Calculated properties

gaseous W(CO)4(CNMe), name: tetracarbonyl(methyl isocyanide)tungsten by G0W0@ωB97X-D3(BJ)//ωB97X-D3(BJ) (remark: not checked against measurements) => binding energy of occupied level 13 counted down from the HOMO, degenerate levels counted once 17.5 eV, binding energy of occupied level 14 counted down from the HOMO, degenerate levels counted once 18.1 eV, binding energy of occupied level 15 counted down from the HOMO, degenerate levels counted once 18.8 eV, binding energy of occupied level 16 counted down from the HOMO, degenerate levels counted once 18.9 eV, binding energy of occupied level 17 counted down from the HOMO, degenerate levels counted once 25.5 eV, binding energy of occupied level 18 counted down from the HOMO, degenerate levels counted once 30.3 eV
gaseous TaCl4(NH2), name: amidotetrachlorotantalum by G0W0@ωB97X-D3(BJ)//ωB97X-D3(BJ) (remark: not checked against measurements) => binding energy of occupied level 13 counted down from the HOMO, degenerate levels counted once 25.4 eV, binding energy of occupied level 14 counted down from the HOMO, degenerate levels counted once 27.2 eV
gaseous RuI2(CO)3, name: tricarbonyldiiodoruthenium by G0W0@ωB97X-D3(BJ)//ωB97X-D3(BJ) (remark: not checked against measurements) => binding energy of occupied level 13 counted down from the HOMO, degenerate levels counted once 20.3 eV, binding energy of occupied level 14 counted down from the HOMO, degenerate levels counted once 20.5 eV, binding energy of occupied level 15 counted down from the HOMO, degenerate levels counted once 20.8 eV, binding energy of occupied level 16 counted down from the HOMO, degenerate levels counted once 36.2 eV
gaseous Mo(PF3), name: (trifluorophosphine)molybdenum by G0W0@ωB97X-D3(BJ)//ωB97X-D3(BJ) (remark: not checked against measurements; a ground state's spin is unsure) => binding energy of occupied level 13 counted down from the HOMO, degenerate levels counted once 18.3 eV, binding energy of occupied level 14 counted down from the HOMO, degenerate levels counted once 21.5 eV, binding energy of occupied level 15 counted down from the HOMO, degenerate levels counted once 37.2 eV, binding energy of occupied level 16 counted down from the HOMO, degenerate levels counted once 38.6 eV
gaseous C6H5Br, name: bromobenzene by G0W0@ωB97X-D3(BJ)//ωB97X-D3(BJ) => binding energy of occupied level 13 counted down from the HOMO, degenerate levels counted once 19.6 eV
gaseous MoOCl, name: chlorooxomolybdenum by G0W0@ωB97X-D3(BJ)//ωB97X-D3(BJ) (remark: not checked against measurements) => binding energy of occupied level 13 counted down from the HOMO, degenerate levels counted once 28.4 eV
gaseous Ru(CO)4(PH3), name: tetracarbonyl(phosphine)ruthenium by G0W0@ωB97X-D3(BJ)//ωB97X-D3(BJ) (remark: not checked against measurements) => binding energy of occupied level 13 counted down from the HOMO, degenerate levels counted once 16.6 eV, binding energy of occupied level 14 counted down from the HOMO, degenerate levels counted once 18.5 eV, binding energy of occupied level 15 counted down from the HOMO, degenerate levels counted once 19.0 eV, binding energy of occupied level 16 counted down from the HOMO, degenerate levels counted once 19.3 eV, binding energy of occupied level 17 counted down from the HOMO, degenerate levels counted once 21.8 eV, binding energy of occupied level 18 counted down from the HOMO, degenerate levels counted once 34.2 eV
gaseous CBr2I, name: dibromoiodomethyl radical by G0W0@ωB97X-D3(BJ)//ωB97X-D3(BJ) (remark: not checked against measurements) => binding energy of occupied level 13 counted down from the HOMO, degenerate levels counted once 18.3 eV, binding energy of occupied level 14 counted down from the HOMO, degenerate levels counted once 19.0 eV, binding energy of occupied level 15 counted down from the HOMO, degenerate levels counted once 22.6 eV, binding energy of occupied level 16 counted down from the HOMO, degenerate levels counted once 24.9 eV, binding energy of occupied level 17 counted down from the HOMO, degenerate levels counted once 26.8 eV
gaseous Zn(iPr), name: isopropylzinc by G0W0@ωB97X-D3(BJ)//ωB97X-D3(BJ) (remark: not checked against measurements) => binding energy of occupied level 13 counted down from the HOMO, degenerate levels counted once 19.0 eV, binding energy of occupied level 14 counted down from the HOMO, degenerate levels counted once 22.3 eV, binding energy of occupied level 15 counted down from the HOMO, degenerate levels counted once 24.6 eV